DFT results

formula	symmetry	case	theory	remark	result
BiIn$_2$FeO$_6$ (bismuth indium iron oxide)	R3	-	r2SCAN	not the ground state	c$_{33}$ 193.8 GPa; c$_{44}$ 55.81 GPa; maximum atom-resolved spin moment 4.033 μ_B; Poisson's ratio (Voigt–Reuss–Hill average) 0.347; longitudinal wave velocity of the polycrystalline aggregate 5.628 km/s; polycrystalline shear wave velocity 2.723 km/s
Mg$_2$LaTaO$_6$ (magnesium lanthanum tantalum oxide)	R-3	-	HSE06	-	c$_{33}$ 285.8 GPa; c$_{44}$ 77.33 GPa; Poisson's ratio (Voigt–Reuss–Hill average) 0.279; longitudinal wave velocity of the polycrystalline aggregate 6.763 km/s; polycrystalline shear wave velocity 3.744 km/s; Θ$_D$ (elastic) 531.0 K
LaVO$_4$ (lanthanum vanadium oxide)	I4$_1$/a	-	r2SCAN	-	c$_{33}$ 187.8 GPa; c$_{44}$ 50.52 GPa; Poisson's ratio (Voigt–Reuss–Hill average) 0.341; longitudinal wave velocity of the polycrystalline aggregate 6.177 km/s; polycrystalline shear wave velocity 3.032 km/s; Θ$_D$ (elastic) 426.2 K
C1 O1 Se1	R3m	-	rev-vdW-DF2	-	c$_{33}$ 27.36 GPa; c$_{44}$ 2.71 GPa; Poisson's ratio (Voigt–Reuss–Hill average) 0.236
HfZrPd$_{12}$In$_2$ intermetallic	I4/mmm	-	r2SCAN	-	c$_{33}$ 232.4 GPa; c$_{44}$ 89.83 GPa; Poisson's ratio (Voigt–Reuss–Hill average) 0.319; longitudinal wave velocity of the polycrystalline aggregate 4.802 km/s; polycrystalline shear wave velocity 2.474 km/s; Θ$_D$ (elastic) 327.7 K
O1-NiO2	P-3m1	-	r2SCAN+D3(BJ)	-	c$_{33}$ 46.59 GPa; c$_{44}$ 11.87 GPa; Poisson's ratio (Voigt–Reuss–Hill average) 0.242
CdZrN$_2$ (cadmium zirconium nitride)	I4$_1$/amd	-	r2SCAN	-	c$_{33}$ 193.3 GPa; c$_{44}$ 104.5 GPa; polycrystalline shear wave velocity 3.476 km/s; Θ$_D$ (elastic) 490.9 K
Na$_2$ZnSnCl$_6$ (sodium zinc tin chloride)	R3	-	PBEsol	-	c$_{33}$ 42.49 GPa; c$_{44}$ 11.67 GPa; Poisson's ratio (Voigt–Reuss–Hill average) 0.360; longitudinal wave velocity of the polycrystalline aggregate 3.859 km/s; polycrystalline shear wave velocity 1.802 km/s; Θ$_D$ (elastic) 208.5 K
ScPt$_3$Ge (scandium platinum germanide)	P4mm	-	PBEsol	-	c$_{33}$ 237.0 GPa; c$_{44}$ 23.97 GPa; Poisson's ratio (Voigt–Reuss–Hill average) 0.350; longitudinal wave velocity of the polycrystalline aggregate 3.989 km/s; polycrystalline shear wave velocity 1.914 km/s; Θ$_D$ (elastic) 245.2 K
Ti$_3$NbRu$_2$ intermetallic	P4/mmm	-	PBEsol	-	c$_{33}$ 276.3 GPa; c$_{44}$ 84.77 GPa; Poisson's ratio (Voigt–Reuss–Hill average) 0.307; longitudinal wave velocity of the polycrystalline aggregate 6.181 km/s; polycrystalline shear wave velocity 3.260 km/s; Θ$_D$ (elastic) 439.8 K
C4 O1 Sn5	R-3m	-	PBEsol	-	c$_{33}$ 275.3 GPa; c$_{44}$ 31.64 GPa; Poisson's ratio (Voigt–Reuss–Hill average) 0.334; longitudinal wave velocity of the polycrystalline aggregate 5.106 km/s; polycrystalline shear wave velocity 2.547 km/s; Θ$_D$ (elastic) 354.6 K
Sc$_4$Pd$_3$ intermetallic	R-3m	-	r2SCAN	-	c$_{33}$ 130.6 GPa; c$_{44}$ 45.79 GPa; Poisson's ratio (Voigt–Reuss–Hill average) 0.337; longitudinal wave velocity of the polycrystalline aggregate 4.890 km/s; polycrystalline shear wave velocity 2.426 km/s; Θ$_D$ (elastic) 300.0 K
BaMgCu	P4/nmm	-	r2SCAN	-	c$_{33}$ 11.58 GPa; c$_{44}$ 10.38 GPa; Poisson's ratio (Voigt–Reuss–Hill average) 0.235; longitudinal wave velocity of the polycrystalline aggregate 2.583 km/s; polycrystalline shear wave velocity 1.520 km/s; Θ$_D$ (elastic) 160.9 K
Nb$_3$Ta$_2$Mo$_2$ intermetallic	R-3m	constrained to the Nb$_3$Ru$_2$Mo$_2$ lattice	PBEsol	-	c$_{33}$ 376.1 GPa; c$_{44}$ 102.5 GPa; Poisson's ratio (Voigt–Reuss–Hill average) 0.373; longitudinal wave velocity of the polycrystalline aggregate 5.569 km/s; polycrystalline shear wave velocity 2.502 km/s; Θ$_D$ (elastic) 336.4 K
C2 Co1 Ni4 Ru1 Zn2	I4/mmm	-	PBEsol	-	c$_{33}$ 503.9 GPa; c$_{44}$ 87.61 GPa; Poisson's ratio (Voigt–Reuss–Hill average) 0.312; longitudinal wave velocity of the polycrystalline aggregate 6.548 km/s; polycrystalline shear wave velocity 3.423 km/s; Θ$_D$ (elastic) 518.5 K
PdAu$_6$Ga intermetallic	I4/mmm	-	PBEsol	-	c$_{33}$ 183.6 GPa; c$_{44}$ 37.06 GPa; Poisson's ratio (Voigt–Reuss–Hill average) 0.414; longitudinal wave velocity of the polycrystalline aggregate 3.483 km/s; polycrystalline shear wave velocity 1.332 km/s; Θ$_D$ (elastic) 176.8 K
ScAuGa intermetallic	P-62m	-	PBEsol	-	c$_{33}$ 143.4 GPa; c$_{44}$ 76.95 GPa; Poisson's ratio (Voigt–Reuss–Hill average) 0.275; longitudinal wave velocity of the polycrystalline aggregate 4.542 km/s; polycrystalline shear wave velocity 2.530 km/s; Θ$_D$ (elastic) 321.2 K
H1 La1 O1	R-3m	-	r2SCAN	-	c$_{33}$ 137.6 GPa; c$_{44}$ 44.64 GPa; Poisson's ratio (Voigt–Reuss–Hill average) 0.270; longitudinal wave velocity of the polycrystalline aggregate 5.313 km/s; polycrystalline shear wave velocity 2.982 km/s; Θ$_D$ (elastic) 394.9 K
Ge1 Hf1 O4	I-4m2	-	PBEsol	-	c$_{33}$ 261.4 GPa; c$_{44}$ 44.91 GPa; Poisson's ratio (Voigt–Reuss–Hill average) 0.354; longitudinal wave velocity of the polycrystalline aggregate 6.110 km/s; polycrystalline shear wave velocity 2.903 km/s; Θ$_D$ (elastic) 421.2 K
Hf$_4$Mo intermetallic	R-3m	-	PBEsol	-	c$_{33}$ 243.3 GPa; c$_{44}$ 39.75 GPa; Poisson's ratio (Voigt–Reuss–Hill average) 0.327; longitudinal wave velocity of the polycrystalline aggregate 3.812 km/s; polycrystalline shear wave velocity 1.935 km/s; Θ$_D$ (elastic) 237.9 K
Ba1 F1 Sb1 Te2	P4/mmm	-	PBEsol	-	c$_{33}$ 111.7 GPa; c$_{44}$ 12.85 GPa; Poisson's ratio (Voigt–Reuss–Hill average) 0.291; longitudinal wave velocity of the polycrystalline aggregate 3.729 km/s; polycrystalline shear wave velocity 2.025 km/s; Θ$_D$ (elastic) 214.8 K
K$_2$NaTa$_3$O$_9$ (potassium sodium tantalum oxide)	P-3m1	-	PBEsol	-	c$_{33}$ 327.4 GPa; c$_{44}$ 156.9 GPa; Poisson's ratio (Voigt–Reuss–Hill average) 0.248; longitudinal wave velocity of the polycrystalline aggregate 7.306 km/s; polycrystalline shear wave velocity 4.229 km/s; Θ$_D$ (elastic) 601.0 K
Au2In2SnSb	R3m	-	PBEsol	-	c$_{33}$ 89.28 GPa; c$_{44}$ 11.06 GPa; Poisson's ratio (Voigt–Reuss–Hill average) 0.429; longitudinal wave velocity of the polycrystalline aggregate 3.038 km/s; polycrystalline shear wave velocity 1.067 km/s; Θ$_D$ (elastic) 124.7 K
YScS	P4/nmm	-	r2SCAN	-	c$_{33}$ 149.9 GPa; c$_{44}$ 63.61 GPa; Poisson's ratio (Voigt–Reuss–Hill average) 0.214; longitudinal wave velocity of the polycrystalline aggregate 5.887 km/s; polycrystalline shear wave velocity 3.552 km/s; Θ$_D$ (elastic) 430.2 K